DFT results

formula; space group; system; method; result
V adatom on a free-standing 1T-HfSe2 monolayer with a nearest-neighbour Se divacancy across the layer, one vacancy in the top and one in the bottom face; -; relaxed adsorption geometry; r2SCAN+rVV10; "net atomic charge of V from Bader analysis 0.30 e; shortest V–Se interatomic distance 2.56 Å; shortest V–Hf interatomic distance 2.83 Å"
WSi2; I4/mmm; V on W's site at the stacking fault on (110), with a shift of 1/4[1-11]; r²SCAN; "Bader charge of V at the site nearest the fault plane 0.85 e; nearest-neighbour distance of V at the site closest to the fault plane 2.538 Å; vanadium Bader net charge away from the fault (bulk-like site) 0.84 e; nearest-neighbor distance of V far from the fault 2.562 Å; relaxation volume at a bulk-like site far from the fault plane -2.4 Å3"